Computed values

boron nitride (space group F$\bar{4}$3m), native N interstitial (N$_\text{i}$), charge +1, spin 1, about D2d symmetry, nucleus: B with 4 N at 1.49 to 1.57 Å, 1.49 Å from the atom with the most spin, mean of 4 alike by hybrid DFT (HSE06) => quadrupole coupling eQVzz/h of ¹¹B 1.13 MHz, field-gradient asymmetry η 0.57, net spin on the atom (in its Voronoi cell) 0.031 electrons, net s spin on the atom (in its PAW sphere) 0.004 electrons, net p spin on the atom (in its PAW sphere) 0.020 electrons